Computed values

MnNi₄Cu₃ in No. 13 by r2SCAN => volume 11.2 Å³ per atom